{"formula": "FeSi2", "sg": "C2/m", "xc": "r2SCAN", "C22 [GPa]": 240}
{"formula": "Cr3Mn3B8", "sg": "Pmm2", "xc": "r2SCAN", "C11 [GPa]": 387, "C13 [GPa]": 124}
{"formula": "Zr4AuC2P", "sg": "P-6m2", "xc": "r2SCAN", "C44 [GPa]": 58.7}
{"formula": "CoP2O7", "sg": "P21", "xc": "r2SCAN+U", "C11 [GPa]": 196, "C12 [GPa]": 47.2, "C13 [GPa]": 53.5, "C22 [GPa]": 127, "C23 [GPa]": 68.3, "C33 [GPa]": 129}
{"formula": "brannerite-type CuV2O6", "sg": "C2/m", "xc": "r2SCAN", "remark": "elastically unstable", "C44 [GPa]": -50.9}
{"formula": "Ga5Cu2Ti4", "sg": "P2/m, #10", "xc": "r2SCAN", "C25 [GPa]": 3.5}
{"formula": "Ir3Hf2Ca", "sg": "P4/mmm, #123", "xc": "r2SCAN", "C11 [GPa]": 188, "C12 [GPa]": 109, "C13 [GPa]": 118, "C33 [GPa]": 208, "C44 [GPa]": 62.0, "C66 [GPa]": 74.0}
{"formula": "Ba7La", "sg": "Fm-3m", "xc": "r2SCAN", "C11 [GPa]": 9.8, "C12 [GPa]": 9.3, "C44 [GPa]": 9.8}